crystal, system, theory, remark, log10 of the rate constant of crossing the barrier in s⁻¹ (100 °C), log10 of the rate constant of crossing the barrier in s⁻¹ (200 °C), log10 of the rate constant of crossing the barrier in s⁻¹ (300 °C), log10 of the rate constant of crossing the barrier in s⁻¹ (400 °C)
amorphous SiO₂ with 4.1 OH/nm², "reaction O-H* + O-Sb(NMe2)2* → (O)2Sb(NMe2)* + HNMe2 (later ligand exchange; following O-H* + Sb(NMe2)3 → O-Sb(NMe2)2* + HNMe2; the grafted Sb is bonded to one O of the surface), 1.45 nm² surface cell", transition-state theory on RPBE//r2SCAN+rVV10, r2SCAN+rVV10 missed its lab check on barriers; may be largely strain; one patch of a glass that a learned potential made, 7.9, 8.8, 9.4, 9.9